Calculated properties

| Formula | Space group | Theory | Minimum waveguide pitch (two guides, λ = 532 nm) [nm] |
|---|---|---|---|
| GaN<sub>2</sub>Sc | Pna2<sub>1</sub>, #33 | MPB, on r2SCAN with the gap of HSE06 | 664 |